Computed values

## triclinic Ta3Co2Ru4B6 (#1)
DFT-r2SCAN results
spin polarization P of the electric current (P < 0 for minority spin): -24 %
ħω_p (minimum over directions): 1.27 eV
maximum directional plasma frequency ωp,max: 1.57 eV
resistivity × mean free path (ρλ): 34.2 10⁻¹⁶ Ω m²
ρλ along the best axis: 28.5 10⁻¹⁶ Ω m²
ρ0λ along the worst transport axis: 41.0 10⁻¹⁶ Ω m²

## Zr2CoCuSn2 (P3m1)
DFT-r2SCAN results
width of the photon-energy range with indefinite permittivity: 0.00 eV
CIELAB chroma: 4
CIE 1976 lightness (L*): 77
a*: -2
b* component in CIE L*a*b* color space: 4
flat-surface solar absorptance: 48 %

## NaIO3 (R3c)
G₀W₀@r2SCAN (with r2SCAN's spin-orbit coupling added) results
calculated G0W0+SOC direct band gap: 4.90 eV
calculated G₀W₀+SOC gap difference Eg(direct) − Eg(fundamental): 0.00 eV

## La2MgIr3 (R-3m)
DFT-PBE results
formation energy from the elements: -0.58 eV atom⁻¹